Calculated properties

| Crystal | Symmetry | System | Theory | Remark | Result |
|---|---|---|---|---|---|
| AuGa | Pnma | (001) surface, 9.4 Å film | DFT-PBEsol | doubtful | near-Fermi-level density of states (DOS, window half-width ≈ 0.2 eV) 0.382 states/eV per atom |
| α-tungsten disilicide | - | (0 0 1) surface plane, 7.8 Å thick film | WC | - | near-Fermi-level density of states (DOS, window half-width ≈ 0.2 eV) 0.588 states/eV per atom |
| ZrHfN2 | P4/mmm | - | DFT-PBE | - | near-Fermi-level density of states (DOS, window half-width ≈ 0.2 eV) 0.295 states/eV per atom; mean Fermi speed 10.68 10⁵ m/s |
| Ti3CN2 | I4/mmm | (001) surface, 6.4 Å film | DFT-PBE | - | near-Fermi-level density of states (DOS, window half-width ≈ 0.2 eV) 0.329 states/eV per atom |